DFT results

When the aqueous cleavage of the Hf-O bond of Hf(OH)3-OAl(OH)2(H2O) (a cluster model of doped or mixed HfO2) by HF (3 further explicit waters, etchant at 1 mol/L, a path on which the metal first binds the new group) is calculated with ωB97M-V/SMD//B3LYP-D4 (remark: this method missed its lab check; includes the metal's uptake of water; the metal may hold too few waters; forms with a further bridge, which can be much lower, were left out), the electronic energy of the pre-reaction complex with respect to the separated reactants is -142.4 kJ mol⁻¹, the electronic energy of TS1 (Hf–F bond formation) relative to the isolated reactants is -124.2 kJ mol⁻¹, the electronic energy of the pre-cleavage intermediate bearing a new non-water ligand on the metal, referenced to the free reactants is -194.8 kJ mol⁻¹, the electronic energy ΔE of the second TS (rupture of the Hf–O bond) measured from the separated reactants is -154.4 kJ mol⁻¹ and the product complex (PC) electronic energy relative to infinitely separated reactants is -178.5 kJ mol⁻¹.
When In-P bond breaking by H2O in the water-solvated In(OH)2(H2O)-PH2 cluster model of InP (hydrolysis pathway, in pure water, 4 extra water molecules treated explicitly) is calculated with ωB97M-V/SMD//B3LYP-D4 (remark: this method missed its lab check; includes the metal's uptake of water; the metal may hold too few waters), the electronic energy of the pre-reaction complex with respect to the separated reactants is -78.9 kJ mol⁻¹, the electronic energy of the first transition state relative to the separated reactants (3 H transfers) is 28.0 kJ/mol, the electronic energy of the intermediate relative to the separated reactants (with the bond whole and no new group other than water on the metal) is -30.5 kJ/mol and the product complex (PC) electronic energy relative to infinitely separated reactants is -34.5 kJ mol⁻¹.
When the aqueous cleavage of the Si-N bond of Si(NH2)-NH at a corner of the cage Si4(NH)6, whose other corners bear H (a cluster model of silicon nitride) by acid hydrolysis with H3O⁺ (3 additional explicit H₂O, etchant at 1 mol L⁻¹, associative reaction path) is calculated with ωB97M-V/SMD//B3LYP-D4 (remark: this method missed its lab check), the electronic energy of the pre-reaction complex with respect to the separated reactants is -84.1 kJ mol⁻¹, the electronic energy of TS1 (Si–O bond formation) relative to the isolated reactants is -77.8 kJ mol⁻¹, the Eel(adduct intermediate) − Eel(separated reactants) is -98.3 kJ mol⁻¹, the electronic energy ΔE of the second TS (rupture of the Si–N bond) measured from the separated reactants is -88.8 kJ mol⁻¹ and the product complex (PC) electronic energy relative to infinitely separated reactants is -224.4 kJ mol⁻¹.
When Si-N bond breaking by H2O in the water-solvated Si(CH2SiH3)(OH)2-NHSiH3 cluster model of SiCN (direct pathway with no adduct intermediate, in pure water, 3 extra water molecules treated explicitly) is calculated with ωB97M-V/SMD//B3LYP-D4 (remark: this method missed its lab check), the electronic energy of the pre-reaction complex with respect to the separated reactants is -41.1 kJ mol⁻¹, the electronic energy of the transition state relative to the separated reactants (Si-O forms, Si-N breaks and 3 H transfers) is 37.6 kJ/mol and the product complex (PC) electronic energy relative to infinitely separated reactants is -73.4 kJ mol⁻¹.
When aqueous-phase Si–Cl bond scission in SiCl(OH)2-Cl by water (aided by HF) (3 additional explicit H₂O, etchant at 1 mol L⁻¹, associative reaction path) is calculated with ωB97M-V/SMD//B3LYP-D4 (remark: this method missed its lab check), the electronic energy of the pre-reaction complex with respect to the separated reactants is -42.5 kJ mol⁻¹, the electronic energy of TS1 (Si–O bond formation) relative to the isolated reactants is -22.1 kJ mol⁻¹, the Eel(adduct intermediate) − Eel(separated reactants) is -41.0 kJ mol⁻¹, the electronic energy at the second saddle point (breaking Si···Cl bond, 3 transfers of H) with the separated reactants taken as zero is -28.0 kJ mol⁻¹ and the product complex (PC) electronic energy relative to infinitely separated reactants is -79.7 kJ mol⁻¹.
We ran ωB97M-V/SMD//B3LYP-D4 on the aqueous cleavage of the Si-O bond of Si(OH)3-OH by acetic acid (3 further explicit waters, etchant at 1 mol/L, associative path) (remark: this method missed its lab check) and found that its electronic energy of the pre-reaction complex with respect to the separated reactants is -44.5 kJ mol⁻¹, its electronic energy of TS1 (Si–O bond formation and H transfer) relative to the separated reactants is 10.0 kJ mol⁻¹, its Eel(INT1, adduct) − Eel(separated reactants) is -13.4 kJ mol⁻¹, its electronic energy ΔE of intermediate 2 (adduct) referenced to the free reactants is -13.2 kJ mol⁻¹, its electronic energy ΔE of the second TS (rupture of the Si–O bond) measured from the separated reactants is -4.2 kJ mol⁻¹ and its product complex (PC) electronic energy relative to infinitely separated reactants is -28.6 kJ mol⁻¹.
We ran ωB97M-V/SMD//B3LYP-D4 on the aqueous cleavage of the Si-O bond of Si(OSiH3)2(CH3)-OSiH3 (a cluster model of a low-k organosilicate) by acid hydrolysis with H3O⁺ (3 further explicit waters, etchant at 1 mol/L, associative path) (remark: this method missed its lab check; probably too high, as the hydronium must stay beside the bond) and found that its electronic energy of the pre-reaction complex with respect to the separated reactants is -32.4 kJ mol⁻¹, its electronic energy of TS1 (Si–O bond formation and H transfer) relative to the separated reactants is 30.0 kJ mol⁻¹, its Eel(adduct intermediate) − Eel(separated reactants) is 18.1 kJ mol⁻¹, its electronic energy ΔE of the second TS (rupture of the Si–O bond) measured from the separated reactants is 20.9 kJ mol⁻¹ and its product complex (PC) electronic energy relative to infinitely separated reactants is -13.1 kJ mol⁻¹.
When the aqueous cleavage of the Si-F bond of Si(OSiH3)(OH)2-F (a cluster model of fluorinated SiO2) by acid hydrolysis with H3O⁺ (3 additional explicit H₂O, etchant at 1 mol L⁻¹, associative reaction path) is calculated with ωB97M-V/SMD//B3LYP-D4 (remark: this method missed its lab check; probably too high, as the hydronium must stay beside the bond), the electronic energy of the pre-reaction complex with respect to the separated reactants is -41.9 kJ mol⁻¹, the electronic energy of TS1 (Si–O bond formation) relative to the isolated reactants is -12.7 kJ mol⁻¹, the Eel(INT1, adduct) − Eel(separated reactants) is -21.0 kJ mol⁻¹, the relative electronic energy of TS2 (H transfer, separated reactants as zero) is 7.9 kJ mol⁻¹, the electronic energy ΔE of intermediate 2 (adduct) referenced to the free reactants is 5.0 kJ mol⁻¹ and the ΔEel(TS3, Si–F cleavage + H transfer) vs. separated reactants is 35.1 kJ mol⁻¹.
We ran ωB97M-V/SMD//B3LYP-D4 on aqueous-phase Si–O bond scission by H3PO4 in the Si model cluster SiH2(SiH3)-OH (3 additional explicit H₂O, etchant at 1 mol L⁻¹, associative reaction path) (remark: this method missed its lab check) and found that its electronic energy of the pre-reaction complex with respect to the separated reactants is -41.1 kJ mol⁻¹, its electronic energy of TS1 (Si–O bond formation and H transfer) relative to the separated reactants is -0.1 kJ mol⁻¹ and its product complex (PC) electronic energy relative to infinitely separated reactants is -50.2 kJ mol⁻¹.
When the GeH2(GeH3)-GeH3 + CH3COOOH reaction (aqueous Ge-Ge oxidation, cluster model of Ge) (extra explicit H2O: 3, etchant: 1 mol/L, mechanism: one-step oxidation) is calculated with ωB97M-V/SMD//B3LYP-D4 (remark: this method missed its lab check), the electronic energy of the pre-reaction complex with respect to the separated reactants is -33.4 kJ mol⁻¹ and the product complex (PC) electronic energy relative to infinitely separated reactants is -393.7 kJ mol⁻¹.
When Si–O bond cleavage in Si(OSiH3)(OH)2-OSiH3 (a cluster model of SiO2) by H2F3⁻ in aqueous solution (3 additional explicit H₂O, etchant at 1 mol L⁻¹, associative reaction path) is calculated with ωB97M-V/SMD//B3LYP-D4 (remark: this method missed its lab check), the electronic energy of the pre-reaction complex with respect to the separated reactants is -60.9 kJ mol⁻¹, the electronic energy of TS1 (Si–F bond formation) relative to the isolated reactants is -33.0 kJ mol⁻¹, the Eel(adduct intermediate) − Eel(separated reactants) is -47.5 kJ mol⁻¹, the electronic energy at the second saddle point (breaking Si···O bond, 2 transfers of H) with the separated reactants taken as zero is -38.4 kJ mol⁻¹ and the product complex (PC) electronic energy relative to infinitely separated reactants is -64.9 kJ mol⁻¹.
When the aqueous oxidation of the Si-C bond of Si(OSiH3)3-CH3 (a cluster model of a low-k organosilicate) by HO2⁻ (explicit solvation by 3 extra waters, 1 molar etchant, oxidation in more than one elementary step) is calculated with ωB97M-V/SMD//B3LYP-D4 (remark: this method missed its lab check), the electronic energy of the pre-reaction complex with respect to the separated reactants is -31.0 kJ mol⁻¹, the electronic energy of TS1 (Si–O bond formation) relative to the isolated reactants is -16.4 kJ mol⁻¹, the Eel(adduct intermediate) − Eel(separated reactants) is -56.9 kJ mol⁻¹ and the product complex (PC) electronic energy relative to infinitely separated reactants is -408.5 kJ mol⁻¹.